DFT results

SrCoPH in P4/nmm was studied in r²SCAN (remark: the magnetic order is undecided), where its maximum magnetic moment on an individual atom equals 0.58 μ_B, its magnetic polarization J equals 0.10 T, its magnitude of the spin polarisation P at the Fermi energy equals 35 % and its energetic preference for ferromagnetism over the lowest-lying alternative ordering equals 0.0 meV per magnetic atom.
AgFe3Se5 in P1 was studied in r²SCAN, where its maximum magnetic moment on an individual atom equals 3.45 μ_B, its magnetic polarization J equals 0.00 T and its energetic preference for ferromagnetism over the lowest-lying alternative ordering equals -462 meV per magnetic atom.
TiFePt2 in P4/mmm was studied in r²SCAN, where its maximum magnetic moment on an individual atom equals 2.86 μ_B, its magnetic polarization J equals 0.40 T, its magnitude of the spin polarisation P at the Fermi energy equals 53 % and its energetic preference for ferromagnetism over the lowest-lying alternative ordering equals 43 meV per magnetic atom.
Within r2SCAN+U, RbVCl3 in P63/mmc is found to have a maximum magnetic moment on an individual atom of 2.45 μ_B, a magnetic polarization J of 0.00 T and an energetic preference for ferromagnetism over the lowest-lying alternative ordering of -113 meV per magnetic atom. In experiments on it, the ordered moment is 2.3 μB (for V, extrapolated to 0 K).
Within PBE, C15 HfZn2 in Fd-3m is found to have a maximum magnetic moment on an individual atom of 0.43 μ_B, a magnetic polarization J of 0.18 T, a magnitude of the spin polarisation P at the Fermi energy of 38 % and an energetic preference for ferromagnetism over the lowest-lying alternative ordering of 15 meV per magnetic atom.
Within r2SCAN+U, NiTeO3·H2O in Cc is found to have a maximum magnetic moment on an individual atom of 1.70 μ_B, a magnetic polarization J of 0.00 T and an energetic preference for ferromagnetism over the lowest-lying alternative ordering of -10 meV per magnetic atom.
Within r2SCAN+U, NiVF6 in R-3 is found to have a maximum magnetic moment on an individual atom of 1.75 μ_B, a magnetic polarization J of 0.00 T and an energetic preference for ferromagnetism over the lowest-lying alternative ordering of -8 meV per magnetic atom.
VCrC2 in P63/mmc was studied in r²SCAN, where its maximum magnetic moment on an individual atom equals 1.26 μ_B, its magnetic polarization J equals 0.00 T, its magnitude of the spin polarisation P at the Fermi energy equals 0.0 % and its energetic preference for ferromagnetism over the lowest-lying alternative ordering equals -37.7 meV per magnetic atom.
Li2Mn3CuP3 in P4/nmm was studied in r²SCAN, where its maximum magnetic moment on an individual atom equals 3.79 μ_B, its magnetic polarization J equals 0.00 T and its energetic preference for ferromagnetism over the lowest-lying alternative ordering equals -497 meV per magnetic atom.
Within r²SCAN, Mn3Fe3Ge2P in P-62m is found to have a maximum magnetic moment on an individual atom of 3.26 μ_B, a magnetic polarization J of 1.51 T, a magnitude of the spin polarisation P at the Fermi energy of 62 % and an energetic preference for ferromagnetism over the lowest-lying alternative ordering of 82 meV per magnetic atom.
Within PBE, CsFeCrO4 in P31c is found to have a maximum magnetic moment on an individual atom of 3.17 μ_B, a magnetic polarization J of 0.27 T, a magnitude of the spin polarisation P at the Fermi energy of 100 % and an energetic preference for ferromagnetism over the lowest-lying alternative ordering of 48 meV per magnetic atom.
Within r2SCAN+U, quadruple perovskite SrCu3Fe4O12 in Im-3 is found to have a maximum magnetic moment on an individual atom of 3.83 μ_B, a magnetic polarization J of 0.00 T, a magnitude of the spin polarisation P at the Fermi energy of 0.0 % and an energetic preference for ferromagnetism over the lowest-lying alternative ordering of -24 meV per magnetic atom.
Within PBE, Cs2Cr3S4 in Fmm2 is found to have a maximum magnetic moment on an individual atom of 2.86 μ_B, a magnetic polarization J of 0.00 T and an energetic preference for ferromagnetism over the lowest-lying alternative ordering of -294 meV per magnetic atom.
Mn3Br4Cl4 in C2/m was studied in r2SCAN+rVV10, where its maximum magnetic moment on an individual atom equals 4.39 μ_B, its magnetic polarization J equals 0.13 T, its magnitude of the spin polarisation P at the Fermi energy equals 18 % and its energetic preference for ferromagnetism over the lowest-lying alternative ordering equals -7 meV per magnetic atom.
kotoite-type Ni3(BO3)2 was studied in r2SCAN+U, where its maximum magnetic moment on an individual atom equals 1.71 μ_B, its magnetic polarization J equals 0.00 T and its energetic preference for ferromagnetism over the lowest-lying alternative ordering equals -5 meV per magnetic atom.
K6MnS4 in P63mc was studied in r2SCAN+rVV10, where its maximum magnetic moment on an individual atom equals 4.19 μ_B, its magnetic polarization J equals 0.00 T and its energetic preference for ferromagnetism over the lowest-lying alternative ordering equals -1 meV per magnetic atom.
TcO(SO4)·H2O in C2/m was studied in r²SCAN, where its maximum magnetic moment on an individual atom equals 1.47 μ_B and its magnetic polarization J equals 0.29 T.
Within r2SCAN+U, Mn3O4 in R-3m is found to have a maximum magnetic moment on an individual atom of 4.20 μ_B and a magnetic polarization J of 0.00 T. In experiments on Mn3O4 (body-centred tetragonal, I41/amd), the saturation magnetisation is 0.274 T (0 K). In experiments on Mn3O4 (hausmannite, I41/amd), the ordered moment is 3.17 μB (for Mn, 29 K, octahedral B' site).
CuMnCrO4 in Imma was studied in r2SCAN+U, where its maximum magnetic moment on an individual atom equals 3.17 μ_B, its magnetic polarization J equals 0.97 T, its magnitude of the spin polarisation P at the Fermi energy equals 100 % and its energetic preference for ferromagnetism over the lowest-lying alternative ordering equals 26 meV per magnetic atom.
Within HSE06, Fe2O3 in P-31c is found to have a maximum magnetic moment on an individual atom of 4.03 μ_B, a magnetic polarization J of 0.00 T and an energetic preference for ferromagnetism over the lowest-lying alternative ordering of -247 meV per magnetic atom. In the lab, Fe2O3 (α, corundum, R-3c) shows an ordered moment of 5 μB (for Fe). In the lab, Fe2O3 (γ, maghemite, spinel, Fd-3m) shows a saturation magnetisation of 0.503 T (298 K, approximate, bulk value).
Within r²SCAN, VO2 in Pnma (remark: the magnetic order is undecided) is found to have a maximum magnetic moment on an individual atom of 0.88 μ_B, a magnetic polarization J of 0.35 T and a magnitude of the spin polarisation P at the Fermi energy of 100 %.
Within r2SCAN+U, K5Ni2F12 in P4/m (remark: the magnetic order is undecided) is found to have a maximum magnetic moment on an individual atom of 0.91 μ_B, a magnetic polarization J of 0.00 T and an energetic preference for ferromagnetism over the lowest-lying alternative ordering of 0.0 meV per magnetic atom.
Cr2TaWO8 in P2 was studied in PBEsol, where its maximum magnetic moment on an individual atom equals 2.40 μ_B, its magnetic polarization J equals 0.00 T, its magnitude of the spin polarisation P at the Fermi energy equals 0.0 % and its energetic preference for ferromagnetism over the lowest-lying alternative ordering equals -6 meV per magnetic atom.
Within r²SCAN, Fe2SiO4 in Pnma is found to have a maximum magnetic moment on an individual atom of 3.42 μ_B, a magnetic polarization J of 0.00 T and an energetic preference for ferromagnetism over the lowest-lying alternative ordering of -24 meV per magnetic atom. In the lab, it shows an ordered moment of 4 μB (for Fe, 4.2 K, Fe I site).
Within r²SCAN, V4C3N in Pm-3m is found to have a maximum magnetic moment on an individual atom of 0.61 μ_B, a magnetic polarization J of 0.00 T, a magnitude of the spin polarisation P at the Fermi energy of 0.0 % and an energetic preference for ferromagnetism over the lowest-lying alternative ordering of -20 meV per magnetic atom.
La2ScP2 in P4/nmm was studied in r²SCAN, where its maximum magnetic moment on an individual atom equals 0.22 μ_B, its magnetic polarization J equals 0.00 T, its magnitude of the spin polarisation P at the Fermi energy equals 0.0 % and its energetic preference for ferromagnetism over the lowest-lying alternative ordering equals -1.7 meV per magnetic atom.
GdScBi in I4/mmm was studied in PBE, where its maximum magnetic moment on an individual atom equals 7.19 μ_B, its magnetic polarization J equals 1.16 T, its magnitude of the spin polarisation P at the Fermi energy equals 27 % and its energetic preference for ferromagnetism over the lowest-lying alternative ordering equals 15 meV per magnetic atom.
TlNiCoSe2 in I-4m2 was studied in r²SCAN, where its maximum magnetic moment on an individual atom equals 1.99 μ_B, its magnetic polarization J equals 0.00 T, its magnitude of the spin polarisation P at the Fermi energy equals 0.0 % and its energetic preference for ferromagnetism over the lowest-lying alternative ordering equals -11 meV per magnetic atom.
Within r2SCAN+rVV10, CsCrCl2F in I4/mcm is found to have a maximum magnetic moment on an individual atom of 3.07 μ_B, a magnetic polarization J of 0.00 T and an energetic preference for ferromagnetism over the lowest-lying alternative ordering of -17.8 meV per magnetic atom.
Ni3Pd2Cl10 in C2/m was studied in r2SCAN+U, where its maximum magnetic moment on an individual atom equals 1.67 μ_B, its magnetic polarization J equals 0.00 T and its energetic preference for ferromagnetism over the lowest-lying alternative ordering equals -2 meV per magnetic atom.
CoMnFeO3F in Pnma was studied in r2SCAN+U, where its maximum magnetic moment on an individual atom equals 4.16 μ_B, its magnetic polarization J equals 0.29 T and its energetic preference for ferromagnetism over the lowest-lying alternative ordering equals -91.9 meV per magnetic atom.
LiTi2V2O6 in C2/m was studied in r²SCAN, where its maximum magnetic moment on an individual atom equals 1.86 μ_B, its magnetic polarization J equals 0.00 T and its energetic preference for ferromagnetism over the lowest-lying alternative ordering equals -223.8 meV per magnetic atom.